Q: What does HSE06 give for Ti_Si in beta-Si3N4 (charge -1, spin 1/2, about Cs symmetry, nucleus: N with 2 Si at 1.67 to 1.68 Å and 1 Ti at 1.93 Å, 1.93 Å from the atom with the most spin, mean of 2 alike)?
A: The smallest-magnitude principal value of the ¹⁴N hyperfine tensor is -2.81 MHz, the ¹⁴N HFC principal value A_ii (second largest in magnitude) is -4.08 MHz, the largest-magnitude principal component of the nitrogen-14 hyperfine interaction is -5.44 MHz and the part of the ¹⁴N hyperfine constant a_iso due to core-electron spin polarization is 0.42 MHz.